DFT results

Crystal; System; Theory; Remark; Result
bare ruthenium(0001); "HfI4 adsorbed on a full inhibitor layer of (dimethylamino)trimethylsilane (bound by SiMe3(NMe2) → SiC5H14N* + ½ H2; 1.9 per nm²), cell footprint 1.57 nm², gas pressure set to 10 Pa"; transition-state theory on r²SCAN+rVV10; "not checked against measurements; with estimated vibrations"; log10(θ) at adsorption-desorption equilibrium for the intact molecule, 250 °C, reactions ignored -10.8
amorphous Si3N4 with 4.3 NH2 and 4.3 NH per nm²; "HfCl4 adsorbed on a full inhibitor layer of HCOOH (bound by HCOOH + NH2* → CHO2* + NH3; 4.3 per nm²), 1.16 nm² cell, gas at 10 Pa"; transition-state theory on optB88-vdW//r²SCAN+rVV10; "not checked against measurements; one patch of a glass that a learned potential made; the slab has a lower form; with estimated vibrations"; log10(θ) at adsorption-desorption equilibrium for the intact molecule, 250 °C, reactions ignored 0.0
amorphous SiO2 with 4.1 OH per nm²; "HfCl4 adsorbed on a full inhibitor layer of tris(dimethylamino)(methyl)silane (bound by SiMe(NMe2)3 + H* → SiC5H15N2* + C2H7N; 1.4 per nm²), 1.45 nm² cell, gas at 10 Pa"; transition-state theory on optB88-vdW//r²SCAN+rVV10; "not checked against measurements; one patch of a glass that a learned potential made; the slab has a lower form; with estimated vibrations"; log10(θ) at adsorption-desorption equilibrium for the intact molecule, 250 °C, reactions ignored -4.9
bare tungsten(110); "MoO2Cl2 adsorbed on a full inhibitor layer of butylphosphonic acid (bound by BuPO3H2 → PC4H10O3* + ½ H2; 5.4 per nm²), less one molecule per cell,, cell footprint 1.48 nm², gas pressure set to 10 Pa"; transition-state theory on r²SCAN+rVV10; "not checked against measurements; it binds more strongly between the inhibitors; the adsorbed precursor is ionized, so this holds only at about one per cell; the reference layer relaxed to a lower form; with estimated vibrations"; log10(θ) at adsorption-desorption equilibrium for the intact molecule, 400 °C, reactions ignored -2.2
amorphous HfO2 with 6.7 OH per nm²; "tetrakis(dimethylamido)hafnium adsorbed on a full inhibitor layer of aniline (bound by aniline + OH* → C6H6N* + H2O; 4.2 per nm²), less one molecule per cell,, 1.19 nm² cell, gas at 10 Pa"; transition-state theory on rev-vdW-DF2//r²SCAN+rVV10; "not checked against measurements; one patch of a glass that a learned potential made; with estimated vibrations"; log10(θ) at adsorption-desorption equilibrium for the intact molecule, 250 °C, reactions ignored -8.9
OH-terminated amorphous Al₂O₃ (7.2 OH nm⁻²); "bis(tert-butylimido)bis(dimethylamido)molybdenum adsorbed on a full inhibitor layer of (dimethylamino)trimethylsilane (bound by SiMe3(NMe2) + H* → SiC3H9* + C2H7N; 2.7 per nm²), cell footprint 1.11 nm², gas pressure set to 10 Pa"; transition-state theory on ωB97M-V//r²SCAN+rVV10; "not checked against measurements; crowded by its periodic images; one patch of a glass that a learned potential made; the slab has a lower form; with estimated vibrations"; log10(θ) at adsorption-desorption equilibrium for the intact molecule, 250 °C, reactions ignored -6.6
clean TiN(100) surface; "MoO2Cl2 adsorbed on a full inhibitor layer of 1-hexyne (bound by BuCCH → C6H9* + ½ H2; 5.6 per nm²), cell footprint 1.78 nm², gas pressure set to 10 Pa"; transition-state theory on rev-vdW-DF2//r²SCAN+rVV10; "not checked against measurements; with estimated vibrations"; log10(θ) at adsorption-desorption equilibrium for the intact molecule, 400 °C, reactions ignored -10.1